Calculated properties

methylated a-SiO2 representing SiOCH, with surface densities of 2.8 nm⁻² for Si-CH3 and 1.4 nm⁻² for OH, reaction CH3O3S* + H* → MeSO3H at a full inhibitor layer of methanesulfonic acid (bound by MeSO3H + OH* → CH3SO3* + H2O; 0.7 per nm²), 1.45 nm² supercell; r2SCAN+rVV10 (remark: one patch of a glass that a learned potential made; the saddle may be that of another motion; the slab may have a lower form); H–O separation at the saddle point for the bond that forms: 2.50 Å; O–Si separation at the saddle point for the bond that forms: 3.70 Å; dTS(O–H) of the bond cleaved in the reaction: 0.96 Å; dTS(O–Si) of the bond cleaved in the reaction: 2.09 Å; lower bound for the imaginary normal-mode frequency of the first-order saddle point: 182 cm^-1; ΔZPE‡: -0.04 eV